Calculated properties

stibioclaudetite (SbAsO3), 121Sb Mössbauer spectrum by r2SCAN+rVV10 → Sb isomer shift δ (vs. InSb) -4.26 mm/s, Sb quadrupole interaction eQV_zz 16.87 mm/s, principal EFG component Vzz at the Sb site -38.5 ×10²¹ V/m², η of the EFG at Sb 0.23
NiMnSbO6 (P-31c), 121Sb Mössbauer spectrum by r2SCAN → Sb isomer shift δ (vs. InSb) 7.65 mm/s, Sb quadrupole interaction eQV_zz -2.78 mm/s, principal EFG component Vzz at the Sb site 6.34 ×10²¹ V/m², η of the EFG at Sb 0.00
Au5SnSb2 (P21/m), 121Sb Mössbauer spectrum by r2SCAN → Sb isomer shift δ (vs. InSb) -1.71 mm/s, Sb quadrupole interaction eQV_zz 1.48 mm/s, principal EFG component Vzz at the Sb site 3.37 ×10²¹ V/m², η of the EFG at Sb 0.98
Sb(TeO3)Cl (Pnma), 121Sb Mössbauer spectrum by r2SCAN+rVV10 → Sb isomer shift δ (vs. InSb) -4.83 mm/s, Sb quadrupole interaction eQV_zz 15.19 mm/s, principal EFG component Vzz at the Sb site -34.6 ×10²¹ V/m², η of the EFG at Sb 0.04
SrPd2SbAs (P4/nmm), 121Sb Mössbauer spectrum by r2SCAN → Sb isomer shift δ (vs. InSb) 1.26 mm/s, Sb quadrupole interaction eQV_zz -2.28 mm/s, principal EFG component Vzz at the Sb site 5.19 ×10²¹ V/m², η of the EFG at Sb 0.00
LaRh5SbP2 (P4/mmm), 121Sb Mössbauer spectrum by r2SCAN → Sb isomer shift δ (vs. InSb) 2.41 mm/s, Sb quadrupole interaction eQV_zz 1.61 mm/s, principal EFG component Vzz at the Sb site -3.67 ×10²¹ V/m², η of the EFG at Sb 0.00
Ca2AmSbO6 (Pc), 121Sb Mössbauer spectrum by r2SCAN → Sb isomer shift δ (vs. InSb) 8.16 mm/s, Sb quadrupole interaction eQV_zz 1.12 mm/s, principal EFG component Vzz at the Sb site -2.55 ×10²¹ V/m², η of the EFG at Sb 0.69
LaNi4Sb2 (P42/mnm), 121Sb Mössbauer spectrum by r2SCAN → Sb isomer shift δ (vs. InSb) 2.00 mm/s, Sb quadrupole interaction eQV_zz 6.04 mm/s, principal EFG component Vzz at the Sb site 13.8 ×10²¹ V/m², η of the EFG at Sb 0.98
Sr3SbP (P21/c), 121Sb Mössbauer spectrum by r2SCAN+rVV10 → Sb isomer shift δ (vs. InSb) 1.44 mm/s, Sb quadrupole interaction eQV_zz 1.59 mm/s, principal EFG component Vzz at the Sb site -3.62 ×10²¹ V/m², η of the EFG at Sb 0.75
niobium nickel antimonide NbNi9Sb2 (P4/mmm), 121Sb Mössbauer spectrum by r2SCAN → Sb isomer shift δ (vs. InSb) 3.21 mm/s, Sb quadrupole interaction eQV_zz -1.11 mm/s, principal EFG component Vzz at the Sb site 2.54 ×10²¹ V/m², η of the EFG at Sb 0.00
K3Sr2SbO6 (C2/m), 121Sb Mössbauer spectrum by r2SCAN → Sb isomer shift δ (vs. InSb) 7.33 mm/s, Sb quadrupole interaction eQV_zz -0.48 mm/s, principal EFG component Vzz at the Sb site 1.10 ×10²¹ V/m², η of the EFG at Sb 0.53
osmium antimonide OsSb2 (Pnnm), 121Sb Mössbauer spectrum by r2SCAN → Sb isomer shift δ (vs. InSb) 0.45 mm/s, Sb quadrupole interaction eQV_zz 10.15 mm/s, principal EFG component Vzz at the Sb site -23.2 ×10²¹ V/m², η of the EFG at Sb 0.65